Simulation summary

When the recoil ejection of Hf from the surface of monoclinic HfO2 (-111) slab, initially bare and then modified by exchanging O for 2 Cl (3.1 per nm²) (kick along the outward normal to the Hf atom, which has 4 Hf-O and 2 Hf-Cl bonds to the surface and lies 2.33 Å below the highest atom, 1.31 nm² cell at 0 K, one trajectory after a recoil of 21.91 eV, the departing fragment being the kicked atoms with any ligands that hung on them, less any that have broken away) is calculated with r2SCAN molecular dynamics (remark: may be off, as the trajectory didn't conserve energy well), the greatest force pulling the departing fragment back is 8.22 eV/Å and the rise of the departing fragment at the greatest force is 0.77 Å.
We ran r2SCAN molecular dynamics on the recoil ejection of AlF from the surface of initially bare Al(111), then modified (added F: 21.8 per nm²) (kick along the outward normal to the group AlF as a whole with ligands that it shared with its neighbours, which has 3 Al-Al, 5 Al-F and 1 F-Al bonds to the surface and whose Al lies 1.01 Å below the highest atom, 0.83 nm² cell at 0 K, one trajectory after a recoil of 12.74 eV, the departing fragment being the kicked atoms with any ligands that hung on them, less any that have broken away) and found that its greatest force pulling the departing fragment back is 6.99 eV/Å and its rise of the departing fragment at the greatest force is 0.53 Å.
When the recoil ejection of Si(NH3) from the surface of β-Si3N4(0001) with 6.0 NH2 and 6.0 NH per nm², then modified (added HCl: 0.7 per nm²) (kick along the outward normal to the group Si(NH3) as a whole, which has 3 Si-N bonds to the surface and whose Si lies 2.70 Å below the highest atom, 1.50 nm² cell at 0 K, one trajectory after a recoil of 33.18 eV, the departing fragment being the kicked atoms with any ligands that hung on them, less any that have broken away) is calculated with r2SCAN molecular dynamics, the greatest force pulling the departing fragment back is 10.07 eV/Å and the rise of the departing fragment at the greatest force is 1.18 Å.
When the recoil ejection of AlF from the surface of α-Al2O3(1-102) fluorinated with 8.2 nm⁻² terminal F and 8.2 nm⁻² bridging F (one trajectory at a recoil energy of 21.16 eV, collective outward-normal kick to AlF including bridging ligands, 5 Al-O and 2 F-Al surface bonds, Al 3.19 Å below the highest atom, 1.22 nm² cell, 0 K, departing species defined as the kicked atoms and any ligands hanging on them, excluding any that split off) is calculated with r2SCAN molecular dynamics, the greatest force pulling the departing fragment back is 10.47 eV/Å and the rise of the departing fragment at the greatest force is 0.80 Å.